Computed values

## wolframite-type ScTaO4 [P2/c], electrons
HSE06+SOC results
maximum power factor per unit relaxation time (PF/τ) at 300 K: 29 ×10¹⁰ W/(m K² s)
maximum power factor per unit relaxation time (PF/τ) at 600 K: 41 ×10¹⁰ W/(m K² s)
maximum power factor per unit relaxation time (PF/τ) at 900 K: 41 ×10¹⁰ W/(m K² s)

## ordered Sr₀.₅Ca₁.₅Si [Pmc2₁], at T = 600 K
r²SCAN results
κ_lat: 0.97 W/(m K)
lattice thermal conductivity without isotope scattering: 0.98 W/(m K)
lattice thermal conductivity κ_L for 100 nm grains: 0.87 W/(m K)
lattice heat diffusivity: 0.69 mm²/s
ρc_v: 1.41 MJ/(m³ K)
heat-capacity-weighted mean anharmonic linewidth relative to frequency (%): 4.7

## Mg₆ZnVO₈ [P4/mmm]
r2SCAN+U results
√⟨u_c²⟩ of Mg at 298 K: 0.064 Å
root-mean-square displacement of magnesium perpendicular to the c axis at 298 K: 0.065 Å
√⟨u_c²⟩ of Zn at 298 K: 0.070 Å
root-mean-square displacement of zinc perpendicular to the c axis at 298 K: 0.067 Å
√⟨u_c²⟩ of V at 298 K: 0.054 Å
root-mean-square displacement of vanadium perpendicular to the c axis at 298 K: 0.054 Å

## Mg3SeS2 [Cc]
r²SCAN results
avg. on-site spring constant k of Mg: 107 N/m
avg. on-site spring constant k of Se: 117 N/m
avg. on-site spring constant k of S: 124 N/m